First-principles data

| formula | symmetry | system | experiment | theory | remark | result |
|---|---|---|---|---|---|---|
| PdNiAu₂ | P4/mmm | - | - | RPBE | - | magnetic moment 0.1 Bohr magnetons per atom |
| GaAlBiAs | I2₁2₁2₁ | - | - | PET-OMat-S (machine-learned potential) | - | volume per atom 28 Å³ per atom |
| Ge₃Si₃N₈ | P6̄ | antimony at the silicon position, on 1 of 6 sublattice sites | - | PBE | doubtful: it includes the strain energy of another functional's geometry | energy of substitution 6.2 eV |
| Ba2MnO3 | C2/c | - | - | PBE | not the ground state | ΔEf -2.2 eV atom⁻¹ |
| CaCd₃ | - | film with its surfaces parallel to the (111) planes, t ≈ 13 Å, outermost Ca atoms replaced with Y | - | PBEsol | doubtful | density of states within about 0.2 eV of the Fermi energy 0.628 states/eV per atom |
| (001)-oriented TaW₂ surface | Fmmm | d_slab = 13.6 Å | - | r²SCAN | - | density of states within about 0.2 eV of the Fermi energy 0.603 states/eV per atom |
| TiZrN₂ | P4/mmm | neutral titanium vacancy, supercell size: 32 atoms | - | PBEsol | - | density of states within about 0.4 eV of the Fermi energy 0.406 states/eV per atom |
| (112̄0)-oriented ScHgGaO₄ surface | R3m | d_slab = 5.0 Å | - | PBE | doubtful: it includes the strain energy of another functional's geometry | surface energy 0.8 J m⁻² |
| YTaO4 | P21 | (100) surface, 15.3 Å film | bulk YTaO4 (phase not stated): optical gap 5.2 eV (luminescence excitation spectrum) | PBE | - | calculated Eg 2.9 eV |
| (010)-oriented NbMnP surface | Pnma | d_slab = 5.4 Å | - | r²SCAN | doubtful: it includes the strain energy of another functional's geometry | surface energy 2.1 J m⁻² |
| copper monoiodide (CuI) | P3m1 | isolated sheet, N = 2 layers | - | LDA | - | electron band mass 0.27 m_e |
| Mg₂Cd₂S₃Se | Cmmm | iodine at the selenium position, -1% (010) epitaxial strain ({001} in tetragonal indexing), dopant fraction 1/4 | - | PBE | - | lattice constant a 7.623 Å; cell parameter along the b axis 11.17 Å; lattice parameter c 3.810 Å; average distance from the dopant site to its 6 nearest neighbors 2.949 Å; relative variation of the volume per atom 1.640 % |